DFT results

Compound, Space group, Theory, Remark, Result
Mg2Cd2HgSe5, "Imm2, orthorhombic", DFT-r2SCAN, -, directionally averaged hole effective mass (harmonic mean) 0.356 m0
AuAlS2, "I-42d, tetragonal", DFT-r2SCAN, -, directionally averaged hole effective mass (harmonic mean) 0.767 m0
AgZnVS2O2, "C2, monoclinic", PBEsol+U, -, directionally averaged hole effective mass (harmonic mean) 0.736 m0; mixing enthalpy with respect to I-4 AgZnVO4 and I-4 AgZnVS4 -7.852 meV per atom
In2GaPAs2, Imm2, mTASK, -, directionally averaged hole effective mass (harmonic mean) 0.151 m0
Li5PS, "P4/mmm, tetragonal", DFT-PBEsol, -, directionally averaged hole effective mass (harmonic mean) 0.431 m0; G_VRH 38.64 GPa; E_VRH 89.39 GPa; elastic modulus C11 108.3 GPa; elastic modulus C12 -1.18 GPa
ordered In0.2Ga0.8As, "R3m, rhombohedral", AK13, -, directionally averaged hole effective mass (harmonic mean) 0.200 m0
PbLaNaSeTe2, "Cmcm, orthorhombic", TASK, -, directionally averaged hole effective mass (harmonic mean) 0.687 m0
SrCdSSe, "R3m, rhombohedral", DFT-r2SCAN, doubtful, directionally averaged hole effective mass (harmonic mean) 0.544 m0
Zn2PBr, "I-42d, tetragonal", DFT-r2SCAN, doubtful, directionally averaged hole effective mass (harmonic mean) 0.741 m0
Zn3TaVO8, "Cmc2_1, orthorhombic", AK13, doubtful, directionally averaged hole effective mass (harmonic mean) 2.432 m0
BaHfAs2O8, C2/m, DFT-PBEsol, doubtful, directionally averaged hole effective mass (harmonic mean) 3.399 m0
Sr2Li2MgO2Se2, "I4/mmm, tetragonal", AK13, -, directionally averaged hole effective mass (harmonic mean) 1.939 m0
BaSiS3, "C2/m, monoclinic", MS-PBEl, -, directionally averaged hole effective mass (harmonic mean) 1.566 m0
HfNb3Se6, R-3, mTASK, -, directionally averaged hole effective mass (harmonic mean) 3.740 m0
HfZrTi2Ni4Ge4, "Pm, monoclinic", HISS, -, directionally averaged hole effective mass (harmonic mean) 0.533 m0; G_VRH 97.46 GPa; E_VRH 244.9 GPa; max. Γ phonon freq. (computed cell) 307.6 cm-1; mixing enthalpy with respect to R3m HfTiNi2Ge2 and R3m ZrTiNi2Ge2 0.099 meV per atom; VRH Poisson's ratio 0.256
Rb3AuI2, "I4/mmm, tetragonal", HISS+SOC, doubtful, directionally averaged hole effective mass (harmonic mean) 1.810 m0